Calculated properties

WAgCu, (100) film, about 11 Å thick, with Ni for the outermost Ag / AM05 / density of electronic states g(E) within roughly 0.2 eV on either side of the Fermi level: 0.653 states/eV per atom
cubic PdNiZnIn in F-43m / vdW-DF-cx / density of electronic states g(E) within roughly 0.2 eV on either side of the Fermi level: 0.471 states/eV per atom / ⟨v<sub>F</sub>⟩: 7.418 10⁵ m/s
tetragonal MgSc<sub>2</sub>Au<sub>2</sub>(100) slab in P4/mbm, thickness t = 11.5 Å / MS-B86bl (remark: doubtful: the cells may differ in a second way, such as a distortion that only some of them made, so their differences needn't come from the stated change) / density of electronic states g(E) within roughly 0.2 eV on either side of the Fermi level: 0.710 states/eV per atom
tetragonal MgSc<sub>3</sub>Ni<sub>2</sub> in P4/mmm / TASK / density of electronic states g(E) within roughly 0.2 eV on either side of the Fermi level: 0.594 states/eV per atom
tetragonal nickel(II) selenide(101) slab in P4<sub>2</sub>/mnm, thickness t = 9.3 Å / DFT (r2SCAN) / density of electronic states g(E) within roughly 0.2 eV on either side of the Fermi level: 0.806 states/eV per atom
tetragonal Ti<sub>2</sub>Sn(001) slab in I4/mmm, thickness t = 4.5 Å / r²SCAN+SOC / density of electronic states g(E) within roughly 0.2 eV on either side of the Fermi level: 1.564 states/eV per atom
YAgSn, (10-10) film, about 8 Å thick, with Au for the outermost Ag / vdW-DF-C09 / density of electronic states g(E) within roughly 0.2 eV on either side of the Fermi level: 0.603 states/eV per atom
tetragonal PtPb<sub>2</sub>(100) slab in I4/mcm, thickness t = 13.9 Å / HISS+SOC / density of electronic states g(E) within roughly 0.2 eV on either side of the Fermi level: 0.394 states/eV per atom
rhombohedral Ni<sub>3</sub>Fe(11-20) slab in R-3m, thickness t = 6.2 Å / HSE12s (remark: doubtful: the run may have ended in a false, metastable or unconverged electronic or spin state) / density of electronic states g(E) within roughly 0.2 eV on either side of the Fermi level: 0.185 states/eV per atom / degree of spin polarisation around E<sub>F</sub>: 18.15 % / highest spin magnetic moment among all atomic sites: 3.450 Bohr magnetons
tetragonal Ni<sub>8</sub>Sb(001) slab in I4/mmm, thickness t = 7.2 Å / r²SCAN+rVV10 / density of electronic states g(E) within roughly 0.2 eV on either side of the Fermi level: 1.080 states/eV per atom / degree of spin polarisation around E<sub>F</sub>: -57.95 % / highest spin magnetic moment among all atomic sites: 0.677 Bohr magnetons
hexagonal Li<sub>2</sub>IrSi<sub>3</sub>(10-10) slab in P6<sub>3</sub>/mmc, thickness t = 4.3 Å / DFT-PBEsol (remark: doubtful) / density of electronic states g(E) within roughly 0.2 eV on either side of the Fermi level: 0.397 states/eV per atom
monoclinic Sr<sub>3</sub>Cu<sub>2</sub>Sn<sub>4</sub>(001) slab in C2/m, thickness t = 9.1 Å / DFT (r2SCAN) / density of electronic states g(E) within roughly 0.2 eV on either side of the Fermi level: 0.330 states/eV per atom
Ag4Sn in I4/m, (110) surface, 13.8 Å film / DFT-PBEsol / density of electronic states g(E) within roughly 0.2 eV on either side of the Fermi level: 0.313 states/eV per atom
hexagonal LaC<sub>8</sub>(10-11) slab in P6/mmm, thickness t = 9.5 Å / hybrid DFT (HSE06) / density of electronic states g(E) within roughly 0.2 eV on either side of the Fermi level: 0.189 states/eV per atom
tetragonal Ru<sub>2</sub>RhAl<sub>3</sub>(110) slab in P4/mmm, thickness t = 8.4 Å / DFT-PBEsol / density of electronic states g(E) within roughly 0.2 eV on either side of the Fermi level: 0.777 states/eV per atom
Ba3Sr, (001) film, about 14 Å thick ({110} on the underlying cubic axes), with Hg for the outermost Ba / DFT (r2SCAN) / density of electronic states g(E) within roughly 0.2 eV on either side of the Fermi level: 1.214 states/eV per atom
tetragonal iridium dioxide(101) slab in P4<sub>2</sub>/mnm, thickness t = 10.3 Å / DFT (LDA) / density of electronic states g(E) within roughly 0.2 eV on either side of the Fermi level: 0.567 states/eV per atom
tetragonal CoAlGe(100) slab in P4/nmm, thickness t = 11.7 Å / DFT (r2SCAN) / density of electronic states g(E) within roughly 0.2 eV on either side of the Fermi level: 0.438 states/eV per atom / degree of spin polarisation around E<sub>F</sub>: 6.81 % / highest spin magnetic moment among all atomic sites: 0.389 Bohr magnetons
NbGa in I41/amd / hybrid DFT (HSE06) / density of electronic states g(E) within roughly 0.2 eV on either side of the Fermi level: 0.207 states/eV per atom
Hf4C3N, (110) film, about 11 Å thick ({100} on the underlying cubic axes), with Ge for the outermost C / DFT-PBEsol / density of electronic states g(E) within roughly 0.2 eV on either side of the Fermi level: 0.324 states/eV per atom
tetragonal Sc<sub>2</sub>ZrAl<sub>5</sub> in I4/mmm / DFT-PBEsol / density of electronic states g(E) within roughly 0.2 eV on either side of the Fermi level: 0.541 states/eV per atom / Voigt–Reuss–Hill shear modulus: 73.83 GPa / Hill Young's modulus E<sub>H</sub>: 175.6 GPa / C<sub>11</sub>: 175.3 GPa / C<sub>12</sub>: 50.43 GPa / C<sub>13</sub>: 51.96 GPa
tetragonal YB<sub>2</sub>C<sub>2</sub>(101) slab in I4/mcm, thickness t = 10.6 Å / DFT-PBEsol / density of electronic states g(E) within roughly 0.2 eV on either side of the Fermi level: 0.184 states/eV per atom
tetragonal V<sub>2</sub>Mo(110) slab in I4/mmm, thickness t = 10.6 Å / mBEEF / density of electronic states g(E) within roughly 0.2 eV on either side of the Fermi level: 1.066 states/eV per atom
orthorhombic Ni<sub>5</sub>As<sub>2</sub>(110) slab in Ibam, thickness t = 10.3 Å / DFT (LDA) / density of electronic states g(E) within roughly 0.2 eV on either side of the Fermi level: 0.729 states/eV per atom